| formula | symmetry | case | method | remark | 0/-1 charge-state transition energy at the dislocation core, referenced to the bulk valence band edge [eV] | bulk defect level (0/-1) above Ev [eV] |
|---|---|---|---|---|---|---|
| Si | Fd-3m | In_Si at the perfect screw dislocation, Burgers vector 1/2⟨110⟩, line along ⟨110⟩, core structure: glide set, reconstructed with a double period, one defect per 15.4 Å of line | r2SCAN | not checked against measurements | 0.26 | 0.07 |